With r2SCAN+D3(BJ)-ATM, we obtain for CdSrOTe in P63mc (remark: without LO-TO splitting) a highest zone-center phonon of 519 cm⁻¹. With PBEsol+DMFT, we obtain for Pd2Co3La in Cmmm (-3% uniaxial strain along [010]) a computed band gap of 0.0 eV. With DFT-PBEsol, we obtain for MgGa2PbN4 in I-42m (remark: without LO-TO splitting) a highest zone-center phonon of 596 cm⁻¹. With DFT (r2SCAN), we obtain for Ga2ZnSiAs4 in I-42m (-2% biaxial strain in the (100) plane) (remark: without LO-TO splitting) a highest zone-center phonon of 397 cm⁻¹. Calculations on IrNiCo2Zr2 in C2/m with HISS yield a volume of 14 Å³ per atom. With DFT (r2SCAN), we obtain for AgAu3Sc2 in P4mm a lattice constant a of 3.544 Å, a lattice constant c of 8.776 Å, a density of 11.88 g/cm³, a mean distance to the nearest neighbour of 2.860 Å and a mean distance from Ag to its 10 nearest neighbours of 2.914 Å. Calculations on Pb4Ta2O9 in P63/m with DFT (r2SCAN) yield a lowest optical phonon at the zone centre (negative if imaginary) of -36.91 cm⁻¹. Calculations on Na2ThAs2 in P-3m1 with DFT-PBEsol yield a volume of 26 Å³ per atom. With DFT (r2SCAN), we obtain for TaAlPbSrO6 in F-43m a hole mass (harmonic mean over directions) of 0.972 m_e. With SevenNet-l3i5 (machine-learned potential), we obtain for PbCaF6 in Fm-3m (at 6 GPa) a volume of 19 Å³ per atom. Calculations on FeReB2 in Amm2 with BLYP yield a computed band gap of 0.0 eV. With MACE-MPA-0 (machine-learned potential), we obtain for SrZn2Al2 in P4/mmm a lowest optical phonon at the zone centre (negative if imaginary) of 105.3 cm⁻¹. With hybrid DFT (HSE06), we obtain for Zn2LuSbSO5 in P1 a computed band gap of 2.8 eV. With DFT (LDA), we obtain for IrRuMoMg in F-43m a volume of 14 Å³ per atom. Calculations on TlAgNa2Br6 in R3 with PET-OMat-S (machine-learned potential) yield a volume of 31 Å³ per atom. With hybrid DFT (HSE06), we obtain for Al2AsSb in I-42d (+2.4% biaxial strain in the (001) plane, other dimensions held) a computed band gap of 1.8 eV.